* scheelite-type yttrium vanadate, Br interstitial: r2SCAN volume that one added Br atom takes up 21.6 Å³, change of the cell's net moment with one Br atom added 1 μB
* ordered KBr₀.₈Cl₀.₂ in No. 87: r²SCAN+rVV10 shear modulus 9 GPa, Young's modulus 24 GPa
* M'-holmium orthotantalate: HSE06 (remark: 4f moments left out) net moment 0.00 μB per atom
* ScNi₆Ge₄ in No. 166, (02-21) surface plane: r2SCAN (remark: perhaps lowered by a distortion) surface energy 1.33 J/m²
* orthorhombic zinc monoantimonide: r²SCAN+rVV10 net moment 0.00 μB per atom
* Cu2HgSiSe3S in Cm: r²SCAN+rVV10 elongation of the equilibrium shape 1.02
* KP₃O₈ in No. 147: r2SCAN bulk modulus 46 GPa
* Mg₂CdSe₃ in No. 9: HSE06 calculated least direct gap 2.89 eV
* TaBeGa in No. 74, (011) surface plane: r2SCAN surface energy 2.09 J/m²
* In₂GaP₃ in No. 119: the study of doping limits (r²SCAN+rVV10, against HSE06's band edges) n-type doping limit below the conduction-band bottom -0.46 eV, p-type doping limit above the valence-band top -0.57 eV
* Sb(BF₄)F₄ in No. 14: a fit to the RPA's screening (on r²SCAN's bands) inverse range of the screening 1.45 Å⁻¹
* NbNi₃₁ in No. 139: r2SCAN volume 10.7 Å³ per atom
* SrPbO2 in Pmmn: r²SCAN+rVV10 energy of formation -2.04 eV per atom
* MnNi₄Zn₃ in No. 166: r2SCAN density 8.58 g/cm³, energy above competing phases 16 meV/atom, cohesive energy 3.53 eV/atom, states at Fermi level 0.29 per eV per atom
* Ba₄Sb₄Se₁₁ in No. 58: r²SCAN+rVV10 energy of formation -1.22 eV per atom
* ordered Bi₂Te₁.₅Se₁.₅ in No. 160, Ti incorporated on the Bi sublattice: the study of a defect in HSE06 (with r²SCAN+rVV10's lattice and size correction) defect's donor level by HSE06, below the conduction-band bottom 0.35 eV, defect's deepest level by HSE06, from the nearer band edge 0.30 eV